{"compound": "(0001)-oriented β-Si3N4 with 6.0 NH2 and 6.0 NH surface species per nm²", "system": "band of the antisymmetric N-H stretch of hydrogen-bonded NH2 bonded to two Si (one mode per cell) at the reacting site after the step N-MoF5* + NH3 → N-MoF4(NH2)* + HF (earlier: MoF6 binds at N-H and loses F as HF; one surface proton had also moved), cell area 1.5 nm²", "method": "DFT (PBEsol)", "remark": "not checked against measurements; the product may have lower forms; rough, from few k-points", "infrared intensity (per cell, summed over both in-plane directions) [km/mol]": 760}
{"compound": "Si(100)-(2×1), with one OH and one H on each dimer, and every OH on the same side of the row", "system": "band of the bend of SiH bonded to three Si (8 modes per cell), 1.2 nm² cell", "method": "DFT (PBEsol)", "remark": "not checked against measurements", "infrared intensity (per cell, field normal to the surface) [km/mol]": 2.7}